At the r2SCAN meta-GGA level, cerium-doped In2O3 (Ia-3) containing 9.5×10²⁰ cm⁻³ of substitutional Ce_In (3.12% of that sublattice) (neutral dopant in a periodic supercell, site coordinated by 6 O, undoped r2SCAN lattice parameters, site symmetry 2, without SOC) (remark: not checked against measurements; another form is close in energy, and other methods may prefer it; one dopant per cell can't show mixed charge states; dopant states pin the Fermi level, so the carrier count is an estimate) shows a number of free electrons per dopant atom of 0.45.

According to TASK on r2SCAN geometries, Sn-substituted cubic BN (F-43m) ([Sn] = 5.3×10²¹ cm⁻³, 6.25% of B sites) (neutral dopants in a periodic supercell, undoped r2SCAN lattice parameters, without SOC) (remark: not checked against measurements) has a number of free electrons per dopant atom of 1.

According to LAK on r2SCAN geometries, Mo-doped MgZnO2 (Pmc2₁), 6.25% Mo_Mg, 1.3×10²¹ cm⁻³ (ordered alloy, periodic array of neutral dopants, at the undoped r2SCAN lattice, site symmetry 1, no spin-orbit coupling) (remark: not checked against measurements; another form is close in energy, and other methods may prefer it; one dopant per cell can't show mixed charge states) has a number of free electrons per dopant atom of 1.

At the TASK on r2SCAN geometries level, wz-CdS (P6_3mc) with Al substituting on 6.25% of the Cd sites, 1.2×10²¹ cm⁻³ (periodically repeated neutral impurity, at the pure host's r2SCAN+rVV10 lattice constants, SOC not included) (remark: not checked against measurements) shows a number of free electrons per dopant atom of 1.

According to r2SCAN meta-GGA, Zn2SnO4 (P4122) with W at 1.5×10²¹ cm⁻³ on 6.25% of Zn sites (neutral dopant in a periodic supercell, site coordinated by 6 O, undoped r2SCAN lattice parameters, site symmetry 2, without SOC) (remark: not checked against measurements; one dopant per cell can't show mixed charge states) has a number of free electrons per dopant atom of 1.

At the TASK on r2SCAN geometries level, InAs (space group F-43m) doped with 5.6×10²⁰ cm⁻³ Hf occupying 3.12% of the In sublattice (periodically repeated neutral impurity, at the pure host's r2SCAN+rVV10 lattice constants, SOC not included) (remark: not checked against measurements; one dopant per cell can't show mixed charge states; dopant states pin the Fermi level, so the carrier count is an estimate) shows a number of free electrons per dopant atom of 0.26.

According to LAK on r2SCAN geometries, CdTe (F-43m) with I on 6.25% of the Te sites (9.0×10²⁰ cm⁻³) (periodic array of neutral dopants, at the undoped r2SCAN+rVV10 lattice, no spin-orbit coupling) (remark: not checked against measurements) has a number of free electrons per dopant atom of 1.

According to LAK on r2SCAN geometries, heavily doped β-Ga2O3 (C2/m) in which Nb occupies 1.67% of the Ga positions (N_Nb = 6.3×10²⁰ cm⁻³) (neutral impurity under periodic boundary conditions, site surrounded by 6 O, site-symmetry group m (C_s), cell held at the undoped r2SCAN lattice, without spin-orbit coupling) (remark: not checked against measurements; one dopant per cell can't show mixed charge states; dopant states pin the Fermi level, so the carrier count is an estimate) has a number of free electrons per dopant atom of 0.74.